{"formula": "ZrO2 + 6.25 at.% La (cation basis), orthorhombic Pbca, antipolar, with 1.56% of O sites empty to balance the dopant charge", "case": "Zr30La2O63 SQS supercell, one configuration, matched to the polar phase's (111) plane at -2% biaxial strain, own lowest-energy orientation", "xc": "DFT-PBEsol", "remark": "not checked against measurements", "smallest pseudocubic lattice constant [Å]": 5.016, "second-longest pseudocubic lattice parameter [Å]": 5.075, "largest pseudocubic lattice parameter [Å]": 5.239}
{"formula": "monoclinic (P21/c) Hf0.5Zr0.5O2 with Al on 12.5% of the cation sites and Mo on 6.25% of the cation sites", "case": "stress-free, one quasi-random Hf13Zr13Al4Mo2O64 cell", "xc": "DFT-PBEsol", "remark": "not checked against measurements", "smallest pseudocubic lattice constant [Å]": 5.066, "second-longest pseudocubic lattice parameter [Å]": 5.103, "largest pseudocubic lattice parameter [Å]": 5.298}
{"formula": "P21/c Hf0.5Zr0.5O2 with C substituting on 3.12% of anion sites, charge-balanced by O vacancies at 3.12% site concentration", "case": "zero stress, one Hf16Zr16C2O60 special quasirandom structure (SQS)", "xc": "DFT-HSE06", "remark": "not checked against measurements", "smallest pseudocubic lattice constant [Å]": 5.146, "second-longest pseudocubic lattice parameter [Å]": 5.202, "largest pseudocubic lattice parameter [Å]": 5.315}
{"formula": "Zn,W co-doped antipolar orthorhombic Pbca ZrO2 with 3.12% Zn and 3.12% W on the cation sites", "case": "zero stress, one Zr30ZnWO64 special quasirandom structure (SQS)", "xc": "DFT-r2SCAN", "remark": "not checked against measurements", "smallest pseudocubic lattice constant [Å]": 5.037, "second-longest pseudocubic lattice parameter [Å]": 5.092, "largest pseudocubic lattice parameter [Å]": 5.257}
{"formula": "antipolar o-Hf0.5Zr0.5O2 (Pbca) with uncompensated V_O on 1.56% of O sites", "case": "Hf16Zr16O63 SQS supercell, one configuration, matched to the polar phase's (111) plane at +2% biaxial strain, own lowest-energy orientation", "xc": "DFT-PBEsol", "remark": "not checked against measurements", "smallest pseudocubic lattice constant [Å]": 5.061, "second-longest pseudocubic lattice parameter [Å]": 5.087, "largest pseudocubic lattice parameter [Å]": 5.278}
{"formula": "P42/nmc tetragonal ZrO2, Sc on 12.5% of cation sites, compensating O vacancies on 3.12% of O sites", "case": "Zr28Sc4O62 SQS supercell, one configuration, matched to the polar phase's (111) plane at 0% biaxial strain, own lowest-energy orientation", "xc": "DFT-PBEsol", "remark": "not checked against measurements", "smallest pseudocubic lattice constant [Å]": 5.065, "second-longest pseudocubic lattice parameter [Å]": 5.068, "largest pseudocubic lattice parameter [Å]": 5.148}
{"formula": "P42/nmc tetragonal ZrO2, Ho on 18.8% of cation sites, compensating O vacancies on 4.69% of O sites", "case": "zero stress, one Zr26Ho6O61 special quasirandom structure (SQS)", "xc": "DFT-r2SCAN", "remark": "not checked against measurements; the tetragonal cell has distorted in this method; nearer to cubic than to tetragonal", "smallest pseudocubic lattice constant [Å]": 5.157, "second-longest pseudocubic lattice parameter [Å]": 5.159, "largest pseudocubic lattice parameter [Å]": 5.164}
{"formula": "Sc/V co-substituted HfO2 (monoclinic, P21/c) with cation fractions of 3.12% and 3.12%, respectively", "case": "zero stress, one Hf30ScVO64 special quasirandom structure (SQS)", "xc": "DFT-r2SCAN", "remark": "not checked against measurements", "smallest pseudocubic lattice constant [Å]": 5.107, "second-longest pseudocubic lattice parameter [Å]": 5.159, "largest pseudocubic lattice parameter [Å]": 5.307}
{"formula": "Sr,W co-doped antipolar orthorhombic Pbca Hf0.5Zr0.5O2 with 3.12% Sr and 3.12% W on the cation sites", "case": "zero stress, one Hf15Zr15SrWO64 special quasirandom structure (SQS)", "xc": "DFT-PBEsol", "remark": "not checked against measurements", "smallest pseudocubic lattice constant [Å]": 5.019, "second-longest pseudocubic lattice parameter [Å]": 5.073, "largest pseudocubic lattice parameter [Å]": 5.239}
{"formula": "(Al, V)-codoped t-HfO2 (P42/nmc) with dopants on 9.38% and 9.38% of cation sites, respectively", "case": "zero stress, one Hf26Al3V3O64 special quasirandom structure (SQS)", "xc": "DFT-r2SCAN", "remark": "not checked against measurements; the tetragonal cell is distorted, and is tetragonal only on average", "smallest pseudocubic lattice constant [Å]": 5.006, "second-longest pseudocubic lattice parameter [Å]": 5.040, "largest pseudocubic lattice parameter [Å]": 5.277}
{"formula": "HfO2 in its antipolar Pbca polymorph with 6.25% of the cation sites occupied by Sr, 3.12% O vacancies for compensation and a layered dopant arrangement filling adjacent cation planes in turn normal to the polar phase's c direction", "case": "Hf30Sr2O62 supercell, cell shape and volume relaxed to zero stress", "xc": "r²SCAN+rVV10", "remark": "not checked against measurements", "smallest pseudocubic lattice constant [Å]": 5.012, "second-longest pseudocubic lattice parameter [Å]": 5.099, "largest pseudocubic lattice parameter [Å]": 5.237}
{"formula": "ZrO2 + 12.5 at.% Gd (cation basis), orthorhombic Pbca, antipolar, with 3.12% of O sites empty to balance the dopant charge", "case": "Zr28Gd4O62 SQS supercell, one configuration, matched to the polar phase's (111) plane at +2% biaxial strain, own lowest-energy orientation", "xc": "DFT-r2SCAN", "remark": "not checked against measurements", "smallest pseudocubic lattice constant [Å]": 5.154, "second-longest pseudocubic lattice parameter [Å]": 5.211, "largest pseudocubic lattice parameter [Å]": 5.316}
{"formula": "antiferroelectric orthorhombic (Pbca) HfO2 doped with nitrogen at 3.12% of the anion sites and compensated by vacancies at 1.56% of the oxygen sites", "case": "clamping: polar-phase (111) plane at +2% biaxial strain, orientation: lowest in energy for this phase, cell: Hf32O61N2", "xc": "DFT-PBEsol", "remark": "not checked against measurements", "smallest pseudocubic lattice constant [Å]": 5.045, "second-longest pseudocubic lattice parameter [Å]": 5.108, "largest pseudocubic lattice parameter [Å]": 5.255}
{"formula": "La,Nb co-doped antipolar orthorhombic Pbca HfO2 with 6.25% La and 6.25% Nb on the cation sites", "case": "Hf28La2Nb2O64 SQS supercell, one configuration, matched to the polar phase's (001) plane at 0% biaxial strain, own lowest-energy orientation", "xc": "r²SCAN+rVV10", "remark": "not checked against measurements", "smallest pseudocubic lattice constant [Å]": 5.032, "second-longest pseudocubic lattice parameter [Å]": 5.058, "largest pseudocubic lattice parameter [Å]": 5.257}
{"formula": "HfO2:Ag (6.25 cat%) in the monoclinic P21/c phase with compensating V_O on 4.69% of sites", "case": "zero stress, one Hf30Ag2O61 special quasirandom structure (SQS)", "xc": "DFT-PBEsol", "remark": "not checked against measurements", "smallest pseudocubic lattice constant [Å]": 5.105, "second-longest pseudocubic lattice parameter [Å]": 5.170, "largest pseudocubic lattice parameter [Å]": 5.291}
{"formula": "centrosymmetric orthorhombic (Pbcn) ZrO2 with Sc dopants on 12.5% and W dopants on 6.25% of the metal sites", "case": "zero stress, one Zr26Sc4W2O64 special quasirandom structure (SQS)", "xc": "DFT-r2SCAN", "remark": "not checked against measurements", "smallest pseudocubic lattice constant [Å]": 4.956, "second-longest pseudocubic lattice parameter [Å]": 5.220, "largest pseudocubic lattice parameter [Å]": 5.723}
{"formula": "P42/nmc tetragonal ZrO2, Eu on 12.5% of cation sites, compensating O vacancies on 3.12% of O sites", "case": "zero stress, one Zr28Eu4O62 special quasirandom structure (SQS)", "xc": "DFT-PBEsol", "remark": "not checked against measurements", "smallest pseudocubic lattice constant [Å]": 5.128, "second-longest pseudocubic lattice parameter [Å]": 5.130, "largest pseudocubic lattice parameter [Å]": 5.155}
{"formula": "orthorhombic Pca2₁ Hf0.5Zr0.5O2", "case": "Hf16Zr16O64 SQS supercell, one configuration, matched to the polar phase's (101) plane at +1% biaxial strain, own lowest-energy orientation", "xc": "DFT-r2SCAN", "remark": "not checked against measurements", "smallest pseudocubic lattice constant [Å]": 5.064, "second-longest pseudocubic lattice parameter [Å]": 5.101, "largest pseudocubic lattice parameter [Å]": 5.290}
{"formula": "antipolar orthorhombic (Pbca) ZrO2 with Pr on 6.25% of the cation sites and compensating vacancies on 1.56% of the O sites", "case": "stress-free, one quasi-random Zr30Pr2O63 cell", "xc": "DFT (LDA)", "remark": "not checked against measurements", "smallest pseudocubic lattice constant [Å]": 5.013, "second-longest pseudocubic lattice parameter [Å]": 5.069, "largest pseudocubic lattice parameter [Å]": 5.232}
{"formula": "polar Pca2₁ HfO2 containing Y on 6.25% of cation sites together with compensating O-site vacancies on 1.56% of O sites", "case": "Hf30Y2O63 SQS supercell, one configuration, matched to the polar phase's (001) plane at -3% biaxial strain, own lowest-energy orientation", "xc": "DFT-r2SCAN", "remark": "not checked against measurements", "smallest pseudocubic lattice constant [Å]": 4.894, "second-longest pseudocubic lattice parameter [Å]": 5.103, "largest pseudocubic lattice parameter [Å]": 5.320}
{"formula": "Hf0.5Zr0.5O2 + 3.12 at.% Sr (cation basis), orthorhombic Pbca, antipolar, with 1.56% of O sites empty to balance the dopant charge", "case": "Zr16Hf15SrO63 SQS supercell, one configuration, matched to the polar phase's (111) plane at +1% biaxial strain, own lowest-energy orientation", "xc": "DFT-r2SCAN", "remark": "not checked against measurements", "smallest pseudocubic lattice constant [Å]": 5.071, "second-longest pseudocubic lattice parameter [Å]": 5.126, "largest pseudocubic lattice parameter [Å]": 5.292}
{"formula": "Hf0.5Zr0.5O2:Al,H (Pbcn, Al cation fraction 6.25%, H anion fraction 3.12%)", "case": "zero stress, one Hf15Zr15Al2O62H2 special quasirandom structure (SQS)", "xc": "DFT-r2SCAN", "remark": "not checked against measurements", "smallest pseudocubic lattice constant [Å]": 4.931, "second-longest pseudocubic lattice parameter [Å]": 5.192, "largest pseudocubic lattice parameter [Å]": 5.690}